First-principles data

HSEsol run on MnTiCl6, sheet, +2.4% biaxial strain in its plane finished: ionization energy = 7.79 eV
r2SCAN meta-GGA run on Bi6SSe4Te4, sheet (remark: doubtful) finished: ionization energy = 6.00 eV
DFT-LDA run on BiSb3Te6, sheet finished: ionization energy = 4.52 eV
rVV10 run on Bi2S3, sheet finished: ionization energy = 6.61 eV
DFT (PBE) run on SnBiSbTe4, sheet, +3% uniaxial strain in its plane, at right angles to a shortest lattice vector, other dimensions held finished: ionization energy = 5.09 eV
DFT (PBEsol) run on BiSbCl6, sheet finished: ionization energy = 7.13 eV
r2SCAN meta-GGA run on Sn6MgZnO8, sheet, +1% biaxial strain in its plane (remark: doubtful) finished: ionization energy = 4.99 eV
HSEsol run on ordered CdSe0.5S0.5, sheet finished: ionization energy = 5.57 eV
HSE06@PBE run on MoS2, sheet finished: ionization energy = 6.08 eV
PBE+D3(BJ) run on ordered GaSe0.5S0.5, sheet (remark: doubtful) finished: ionization energy = 6.20 eV
rev-vdW-DF2 run on Bi3SbTe6, sheet, +1% uniaxial strain along a shortest lattice vector (remark: doubtful) finished: ionization energy = 5.43 eV
r²SCAN+D3(BJ)-ATM run on YSbTe2Se, sheet (remark: doubtful) finished: ionization energy = 6.24 eV